DFT results

| compound | functional | remark | interlayer mass-transport rate per path, exchange mechanism, downward, at 25 °C [s⁻¹] | interlayer mass-transport rate per path, exchange mechanism, downward, at 100 °C [s⁻¹] | interlayer mass-transport rate per path, exchange mechanism, downward, at 250 °C [s⁻¹] | interlayer mass-transport rate per path, exchange mechanism, downward, at 400 °C [s⁻¹] |
|---|---|---|---|---|---|---|
| single Ru atom adsorbed at a close-packed step of Pd(100) | transition-state theory on PBEsol | the same calculation in r2SCAN+rVV10 missed its lab check on barriers; the adatom is metastable, as it's lower once it enters or rearranges the surface; the prefactor is assumed, and may be tenfold off | 4.4e+06 | 6.6e+07 | 1.5e+09 | 8.1e+09 |